a vacancy of Se in free-standing monolayer WSe2 (2H) under 2% biaxial tension was studied in r2SCAN+rVV10 (remark: such values missed their lab check), where its (-/0) thermodynamic transition level above the valence band edge equals 1.47 eV, its (-/0) thermodynamic transition level below the conduction band edge equals -0.02 eV and its (0/-1) charge transition level relative to the vacuum level equals -3.97 eV. K_ad on free-standing ML 2H-MoSe2 was studied in r2SCAN+rVV10+SOC (remark: depends on the cell's size; a carrier spreads over the cell; such values missed their lab check), where its (0/+) thermodynamic transition level above the valence band edge equals 1.13 eV, its (0/+) thermodynamic transition level below the conduction band edge equals 0.33 eV and its (+1/0) charge transition level relative to the vacuum level equals -4.35 eV. Gd on Mo's site in 2H-MoS2 (P63/mmc) was studied in HSE06 + a hydrogenic model with r2SCAN's band mass (remark: not converged with the cell's size; not checked against measurements; 4f levels left out), where its (-/0) thermodynamic transition level above the valence band edge equals 0.09 eV and its (-/0) thermodynamic transition level below the conduction band edge equals 1.36 eV. Within dielectric-dependent range-separated hybrid r2SCAN, interstitial In inside the layer of free-standing monolayer InSe (remark: the defect holds the carrier little better than the perfect sheet does; such values missed their lab check) is found to have a (+/2+) thermodynamic transition level above the valence band edge of -0.15 eV, a (+/2+) thermodynamic transition level below the conduction band edge of 3.33 eV and a (+2/+1) charge transition level relative to the vacuum level of -7.09 eV. Sn_S in 1T-hafnium disulfide was studied in HSE06 (remark: not converged with the cell's size), where its (2+/4+) thermodynamic transition level above the valence band edge equals 1.35 eV and its (2+/4+) thermodynamic transition level below the conduction band edge equals 0.49 eV. N_O in monoclinic hafnium oxide (on the O site with 4 Hf neighbours at a mean 2.20 Å, net spin 1 μB at charge 0 and 0 μB at charge -1, in a metastable form at charge 0) was studied in r2SCAN (remark: one charge is never the lowest (negative U); this method missed its lab check), where its (-/0) thermodynamic transition level above the valence band edge equals 0.79 eV and its (-/0) thermodynamic transition level below the conduction band edge equals 3.80 eV. Pt_i in 4H-silicon carbide (P63mc) was studied in HSE06 (remark: a lower state may be missing; spin-orbit coupling matters here, and is left out; less sure for a partly filled d or f shell; the host's gap may be too narrow; this method missed its lab check), where its (+/2+) thermodynamic transition level above the valence band edge equals 0.71 eV, its (+/2+) thermodynamic transition level below the conduction band edge equals 2.43 eV, its (0/+) thermodynamic transition level above the valence band edge equals 1.00 eV and its (0/+) thermodynamic transition level below the conduction band edge equals 2.14 eV. nitrogen substituting for oxygen in amorphous InGaZnO4 with a low density of 4.75 g/cm³ (at an O site originally bonded to Zn at 1.95 Å, Zn at 2.00 Å, Zn at 2.05 Å, In at 2.06 Å) was studied in r2SCAN (remark: a learned potential made the glass; not checked against measurements, and a related check on crystals missed; one site in one model), where its (-/+) thermodynamic transition level above the valence band edge equals 0.96 eV. P_Se in alpha-germanium selenide (Pnma) was studied in HSE06 + a hydrogenic model with r2SCAN's band mass (remark: not checked against measurements), where its (-/0) thermodynamic transition level above the valence band edge equals 0.04 eV and its (-/0) thermodynamic transition level below the conduction band edge equals 1.32 eV. Within rev-vdW-DF2, Ta_Mo point defect in suspended monolayer 2H-MoTe2 (remark: such values missed their lab check) is found to have a (-/0) thermodynamic transition level above the valence band edge of 0.35 eV, a (-/0) thermodynamic transition level below the conduction band edge of 0.76 eV and a (0/-1) charge transition level relative to the vacuum level of -4.73 eV. As_O in ferroelectric lithium tantalate was studied in r2SCAN with HSE06 band edges (remark: the host's gap is unsure; this method missed its lab check), where its (+/3+) thermodynamic transition level above the valence band edge equals 3.83 eV, its (+/3+) thermodynamic transition level below the conduction band edge equals 1.60 eV, its (-/+) thermodynamic transition level above the valence band edge equals 3.94 eV and its (-/+) thermodynamic transition level below the conduction band edge equals 1.50 eV. Within r2SCAN+rVV10+SOC, Zn at the Sn site of monolayer SnSe in its puckered, phosphorene-type phase (free-standing) (remark: such values missed their lab check) is found to have a (2-/0) thermodynamic transition level above the valence band edge of 1.44 eV, a (2-/0) thermodynamic transition level below the conduction band edge of -0.14 eV and a (0/-2) charge transition level relative to the vacuum level of -3.20 eV. Within PBEsol on r2SCAN geometries, a single Cu impurity in OSG (SiCOH) with a CH3/Si ratio of 1 (mean over cells' lowest sites) (remark: not checked against measurements; the glass is a bond-switching model) is found to have a (-/+) thermodynamic transition level above the valence band edge of 3.41 eV. Pd_Y in C-type yttrium oxide (on the 8a site with 6 O neighbours at a mean 2.28 Å) was studied in DD-RSH-CAM (remark: less sure for a partly filled d or f shell; a charge may not be stable; the host's gap may be too wide), where its (0/+) thermodynamic transition level above the valence band edge equals 2.83 eV, its (0/+) thermodynamic transition level below the conduction band edge equals 4.25 eV, its (-/0) thermodynamic transition level above the valence band edge equals 2.94 eV and its (-/0) thermodynamic transition level below the conduction band edge equals 4.14 eV. Ir on Al's site in alpha-Al2O3 (R-3c) (in its lowest form at each charge) was studied in DD-r2SCAN (remark: not checked against measurements), where its (+/2+) thermodynamic transition level above the valence band edge equals 1.90 eV, its d(E_T − E_V)/dp, +2/+1 level equals -7 meV/GPa and its pressure coefficient of the energy separation from the (+2/+1) level up to the CBM equals 58 meV/GPa. P on Ge's site in alpha-quartz GeO2 (P3121) was studied in DD-RSH-CAM (remark: a lower state may be missing; the host's gap may be too wide; this method missed its lab check), where its (-/+) thermodynamic transition level above the valence band edge equals 7.81 eV and its (-/+) thermodynamic transition level below the conduction band edge equals 0.85 eV.